Calculated properties

With scalar-relativistic LDA, we obtain for a single gas-phase pair of neutral Co and As atoms (lowest state identified, atoms colliding head-on, vs. initial relative kinetic energy) (remark: not checked against measurements) a distance of closest approach (at 1000 eV) of 0.554 Å and a distance of closest approach (at 3000 eV) of 0.3889 Å. Calculations on an isolated pair of neutral Ba and Ta atoms (lowest electronic state found, head-on collision, by centre-of-mass energy) with scalar-relativistic CCSD(T) (remark: not checked against measurements) yield a distance of closest approach (at 300 eV) of 1.013 Å and a distance of closest approach (at 1000 eV) of 0.756 Å. With scalar-relativistic LDA, we obtain for a single gas-phase pair of neutral P and Sc atoms (lowest state identified, atoms colliding head-on, vs. initial relative kinetic energy) (remark: not checked against measurements) a distance of closest approach (at 1 eV) of 1.628 Å, a distance of closest approach (at 3 eV) of 1.560 Å, a distance of closest approach (at 10 eV) of 1.397 Å, a distance of closest approach (at 30 eV) of 1.178 Å, a distance of closest approach (at 100 eV) of 0.931 Å and a distance of closest approach (at 300 eV) of 0.683 Å. With scalar-relativistic Hartree-Fock, we obtain for a single gas-phase pair of neutral Na and Zr atoms (lowest state identified, atoms colliding head-on, vs. initial relative kinetic energy) (remark: not checked against measurements) a distance of closest approach (at 1000 eV) of 0.4849 Å and a distance of closest approach (at 3000 eV) of 0.3159 Å. With scalar-relativistic MP2, we obtain for a single gas-phase pair of neutral K and W atoms (lowest state identified, atoms colliding head-on, vs. initial relative kinetic energy) (remark: not checked against measurements; lacks spin-orbit coupling, which matters here; less sure, as one determinant describes the pair poorly) a distance of closest approach (at 1 eV) of 2.257 Å. Calculations on an isolated pair of neutral Co and Ta atoms (lowest electronic state found, head-on collision, by centre-of-mass energy) with scalar-relativistic LDA (remark: not checked against measurements) yield a distance of closest approach (at 300 eV) of 0.838 Å, a distance of closest approach (at 1000 eV) of 0.638 Å and a distance of closest approach (at 3000 eV) of 0.4643 Å. With scalar-relativistic ωB97M-V, we obtain for a single gas-phase pair of neutral P and Rh atoms (lowest state identified, atoms colliding head-on, vs. initial relative kinetic energy) (remark: not checked against measurements) a distance of closest approach (at 1000 eV) of 0.538 Å and a distance of closest approach (at 3000 eV) of 0.3669 Å. With scalar-relativistic LDA, we obtain for an isolated pair of neutral Cl and Cs atoms (lowest electronic state found, head-on collision, by centre-of-mass energy) (remark: not checked against measurements) a distance of closest approach (at 1 eV) of 1.980 Å, a distance of closest approach (at 3 eV) of 1.900 Å, a distance of closest approach (at 10 eV) of 1.715 Å, a distance of closest approach (at 30 eV) of 1.456 Å, a distance of closest approach (at 100 eV) of 1.149 Å and a distance of closest approach (at 300 eV) of 0.855 Å. Calculations on an isolated pair of neutral Sr and Te atoms (lowest electronic state found, head-on collision, by centre-of-mass energy) with scalar-relativistic Hartree-Fock (remark: not checked against measurements) yield a distance of closest approach (at 1000 eV) of 0.701 Å and a distance of closest approach (at 3000 eV) of 0.4922 Å. Calculations on a single gas-phase pair of neutral N and Rh atoms (lowest state identified, atoms colliding head-on, vs. initial relative kinetic energy) with scalar-relativistic r²SCAN (remark: not checked against measurements) yield a distance of closest approach (at 1 eV) of 1.291 Å, a distance of closest approach (at 3 eV) of 1.245 Å, a distance of closest approach (at 10 eV) of 1.141 Å, a distance of closest approach (at 30 eV) of 0.996 Å, a distance of closest approach (at 100 eV) of 0.806 Å and a distance of closest approach (at 300 eV) of 0.628 Å. With scalar-relativistic CCSD(T), we obtain for an isolated pair of neutral Ni and Rb atoms (lowest electronic state found, head-on collision, by centre-of-mass energy) (remark: not checked against measurements) a distance of closest approach (at 10 eV) of 1.484 Å, a distance of closest approach (at 30 eV) of 1.262 Å, a distance of closest approach (at 100 eV) of 1.010 Å, a distance of closest approach (at 300 eV) of 0.801 Å, a distance of closest approach (at 1000 eV) of 0.588 Å and a distance of closest approach (at 3000 eV) of 0.4083 Å. Calculations on a single gas-phase pair of neutral F and Ba atoms (lowest state identified, atoms colliding head-on, vs. initial relative kinetic energy) with scalar-relativistic LDA (remark: not checked against measurements) yield a distance of closest approach (at 1000 eV) of 0.4915 Å and a distance of closest approach (at 3000 eV) of 0.3258 Å. Calculations on a single gas-phase pair of neutral Cd and Sn atoms (lowest state identified, atoms colliding head-on, vs. initial relative kinetic energy) with scalar-relativistic r²SCAN (remark: not checked against measurements) yield a distance of closest approach (at 1 eV) of 2.162 Å, a distance of closest approach (at 3 eV) of 2.005 Å, a distance of closest approach (at 10 eV) of 1.763 Å, a distance of closest approach (at 30 eV) of 1.512 Å, a distance of closest approach (at 100 eV) of 1.235 Å and a distance of closest approach (at 300 eV) of 0.980 Å. With scalar-relativistic CCSD(T), we obtain for an isolated pair of neutral Sc and Ta atoms (lowest electronic state found, head-on collision, by centre-of-mass energy) (remark: not checked against measurements; lacks spin-orbit coupling, which matters here) a distance of closest approach (at 3 eV) of 1.706 Å, a distance of closest approach (at 10 eV) of 1.527 Å, a distance of closest approach (at 30 eV) of 1.323 Å and a distance of closest approach (at 100 eV) of 1.064 Å. Calculations on a single gas-phase pair of neutral Li and Ni atoms (lowest state identified, atoms colliding head-on, vs. initial relative kinetic energy) with scalar-relativistic MP2 (remark: not checked against measurements; less sure, as one determinant describes the pair poorly; far from CCSD(T), as second order isn't enough) yield a distance of closest approach (at 3 eV) of 1.237 Å. Calculations on a single gas-phase pair of neutral B and Ge atoms (lowest state identified, atoms colliding head-on, vs. initial relative kinetic energy) with scalar-relativistic Hartree-Fock (remark: not checked against measurements) yield a distance of closest approach (at 1 eV) of 1.524 Å, a distance of closest approach (at 3 eV) of 1.448 Å, a distance of closest approach (at 10 eV) of 1.262 Å, a distance of closest approach (at 30 eV) of 1.012 Å, a distance of closest approach (at 100 eV) of 0.732 Å and a distance of closest approach (at 300 eV) of 0.529 Å.